DFT results

| formula | space group | system | method | remark | bulk modulus K [GPa] | measured |
|---|---|---|---|---|---|---|
| Cu3Ga | Fm-3m | - | r2SCAN | - | 148 | - |
| BaIrF6 | R-3m | - | SevenNet-0 (machine-learned potential) | - | 47 | - |
| CuFe5Se8 | F-43m | - | PET-OMat-S (machine-learned potential) | - | 62 | - |
| SbB4N5 | I-4 | - | SevenNet-l3i5 (machine-learned potential) | doubtful: the cell is unstable against strain in DFT | 335 | - |
| BaHSeI | P63mc | fixed BaHSI cell | r2SCAN | - | 21 | - |
| Zr4AuAsO2 | P-6m2 | - | MACE-MPA-0 (machine-learned potential) | - | 162 | - |
| SbNi2GaO6 | R3 | - | r2SCAN | - | 204 | - |
| Fr3HI2 | P-3m1 | - | HSE06 | - | 8 | - |
| Mg2ScTiIr2Zn2 | P-4m2 | fixed Mg2TiVIr2Zn2 cell | PBEsol | - | 174 | - |
| ordered Ba0.25Ca0.75Se | Cmmm | fixed BaCa3S4 cell | r2SCAN | - | 76 | - |
| rocksalt HgS | - | - | r2SCAN+D3(BJ) | - | 82 | HgS (phase not stated): bulk modulus 68.6 GPa |
| LiPtSn | F-43m | - | r2SCAN | - | 89 | - |
| Ti2InTe4 | P2/m | - | PBEsol | - | 31 | - |
| B2Al5As4P3 | R3m | - | PET-OMat-S (machine-learned potential) | - | 81 | - |
| CsNa2Sb | Fm-3m | - | PBEsol+D3 | - | 20 | - |
| Li2Ti3TaO8 | P4332 | - | r2SCAN | - | 135 | - |